First-principles data

| Compound | Space group | Case | Functional | Remark | Result |
|---|---|---|---|---|---|
| In₃GaN₃Sb | Pm | - | PET-MAD-S 1.6 (machine-learned potential) | - | bulk modulus 67 GPa |
| ordered MgS₀.₈Te₀.₂ | I4̄m2 | +2% biaxial strain parallel to (001), zero out-of-plane strain | SG4 | - | energy relative to the unstrained cell 6.687 meV/atom; mean in-plane stress, positive in tension 2.136 GPa |
| LaZrCo₂Pb₂ | P3̄m1 | - | HSE06 | - | formation energy -0.2 eV per atom |
| BaP | C2/m | - | PBEsol | - | bulk modulus 39 GPa |
| ZrTiPd | Cmcm | - | LDA | doubtful: it includes the strain energy of another functional's geometry | formation energy -0.4 eV per atom |
| MgZn₂O₃ | P3m1 | under biaxial strain of +4.5% in the (0001) plane | r2SCAN | - | volume 12 Å³ per atom |
| ZrPd2Ag | I4/mmm | - | r2SCAN | - | resistivity from phonons at 300 K (in the basal plane) 10.49 μΩ cm; resistivity from phonons at 300 K (along c) 10.96 μΩ cm; electron-phonon coupling constant λ 0.173; electrons' mean free path at 300 K 14.67 nm |
| NaLiCdO2 | C2/m | +0.75% biaxial strain in the (001) plane | MACE-MPA-0 (machine-learned potential) | - | volume 14 Å³ per atom |
| Zr₂BiSb | R3m | - | r2SCAN | - | lowest optical phonon at the zone centre (negative if imaginary) 105.2 cm⁻¹ |
| BaPbPtO₃ | C2/m | - | r2SCAN | - | mean distance from Pb to its 7 nearest neighbours 2.686 Å |
| PtRhB2 | I-4m2 | at 4.5 GPa | PBEsol | - | volume 13 Å³ per atom |
| TiTaV2Ge2 | P4mm | - | PBEsol | - | formation energy -0.5 eV per atom |
| MgCd₂S₃ | P3̄m1 | under biaxial strain of +4.5% in the (0001) plane | PBEsol | - | calculated band gap 0.7 eV |
| CsNa2LaCl6 | R3 | - | r2SCAN+D3(BJ)-ATM | doubtful | hole mass (harmonic mean over directions) 2.946 m_e |
| Pt₉CdIn₂ | P3̄m1 | - | r2SCAN | - | formation energy -0.4 eV per atom |
| Ti2HfCN2 | I4/mmm | - | PBEsol | - | lattice constant a 3.101 Å; lattice constant c 12.92 Å; density 8.398 g/cm³; mean distance to the nearest neighbour 2.110 Å |